Within r2SCAN, La₂Mn₂Co₁₅ in R3̄m is found to have an electrons per atom (filled shells, La 5d) of 2.7, a band centre from the Fermi level (filled shells, La 5d) of -2.76 eV, an electrons per atom (filled shells, La 4f) of 0.2, a band centre from the Fermi level (filled shells, La 4f) of -1.91 eV, an electrons per atom (filled shells, Mn 3d) of 5.7 and a band centre from the Fermi level (filled shells, Mn 3d) of -2.56 eV.
Ni₂Fe₃W(PO₄)₆ in R3 was studied in r²SCAN+U, where its magnetic moment equals 0.00 μB per atom.
BaPtTe in P-6m2 was studied in HSE06, where its computed band gap with spin-orbit coupling equals 0.00 eV.
Hf₅VSb₂ in I4/mcm was studied in r2SCAN, where its mean Bader charge (Hf) equals 0.90 e, its mean Bader charge (V) equals -1.16 e and its mean Bader charge (Sb) equals -1.67 e.
HfPd2Si2 in I4/mmm was studied in r2SCAN, where its field gradient Vzz (Hf) equals 1.78 ×10²¹ V/m², its field gradient's asymmetry (Hf) equals 0.00, its quadrupole coupling size (Hf) equals 145 MHz, its highest NQR line (Hf) equals 31.0 MHz, its field gradient Vzz (Pd) equals 2.13 ×10²¹ V/m² and its field gradient's asymmetry (Pd) equals 0.00.
Within r2SCAN, AgBiSn₂S₄ in P2/m is found to have a volume of 23.3 Å³ per atom.
Y2Rh5CuSi2 in P4/mbm was studied in r2SCAN, where its states at the Fermi level equals 0.36 per eV per atom.
La₆Ge₂Te₃S in C2/m was studied in r²SCAN+rVV10, where its mean interband ε2 from 800 to 2500 nm equals 5.6.
SrPd₄B in Pnma was studied in r2SCAN, where its elastic constant (C44) equals 33.3 GPa, its elastic constant (C55) equals 59.9 GPa and its elastic constant (C66) equals 33.2 GPa.
Within r2SCAN, Al₂GeS₄ in Cccm is found to have a volume of 20.9 Å³ per atom.
Sr₂BiInTe₅ in Cmc2₁ was studied in r²SCAN+rVV10, where its nearest neighbours (In–Te) equals 2.74 Å, its nearest neighbours (Bi–Te) equals 2.96 Å and its nearest neighbours (Sr–Te) equals 3.38 Å.
Within r²SCAN+U, Rb₃K₃PuI₈ in R3̄m is found to have a formation energy of -1.67 eV per atom.
Within r2SCAN, Y₂Pd₃ZnSi₄ in P4̄m2 is found to have a unscreened plasma energy of free electrons of 5.01 eV, a least unscreened plasma energy over polarisations of 3.57 eV, a lowest plasmon of 16.74 eV, a sunlight absorbed by an opaque piece of 43 %, a daylight through a 10 nm film of 32 % and a width of hyperbolic range of 0.00 eV.
Within r2SCAN, Hf₂Mn₃Si in C2/m is found to have an elastic constant (C46) of 1.3 GPa.
Within r2SCAN, Li₃Sc₂USe₆ in C2/m is found to have a volume of 22.0 Å³ per atom.
BaV3O8 in P-1 was studied in r²SCAN+U, where its elastic constant (C45) equals -1.1 GPa, its elastic constant (C46) equals 2.6 GPa and its elastic constant (C56) equals -23.1 GPa.